Simulation summary

LAK on r2SCAN geometries predicts that an In atom (bonded to 5 O at 2.01 to 2.28 Å) in a-InGaZnO₄ at a low density of 5.53 g/cm³ (defect-free, quenched sample 4) (remark: such values missed their lab check, which had only other elements; a learned potential made the glass) has a quadrupole coupling C_Q of ¹¹⁵In of 310 MHz.